Calculated properties

unimolecular decomposition AlH(NiPr2)⁻ → NiPr2 + AlH⁻ in vacuum
functional: ωB97M-V//ωB97X-D3(BJ)
remark: not checked against measurements
dissociation energy at 0 K: 3.40 eV

the gas-phase dissociation BH(NMe2)2⁺ → BH(NMe2)⁺ + NMe2
functional: ωB97M-V//ωB97X-D3(BJ)
remark: not checked against measurements
dissociation energy at 0 K: 3.39 eV

unimolecular decomposition CrO2(NH2)2⁻ → NH2 + CrO2(NH2)⁻ in vacuum
functional: ωB97M-V//ωB97X-D3(BJ)
remark: not checked against measurements; unsure, as CCSD(T) disagrees; the double hybrid and the other functionals disagree
dissociation energy at 0 K: 2.48 eV

the gas-phase dissociation Mo(EtCp)2H2⁺ → Mo(EtCp)2H⁺ + H
functional: ωB97M-V//ωB97X-D3(BJ)
remark: not checked against measurements; a ground state's spin is unsure
dissociation energy at 0 K: 2.63 eV